r2SCAN run on Cd2Hg3ZnSe6 (Cm) finished: lattice constant a = 22.38 Å, lattice constant b = 4.291 Å, lattice constant c = 7.042 Å, β of the conventional cell = 90.12 °
PBE+D3(BJ) run on YInSSe2 (#160), isolated sheet, 2 layers thick finished: mean distance to the nearest neighbour = 2.703 Å, height between the outermost atoms = 15.60 Å, mean spacing of the layers = 9.270 Å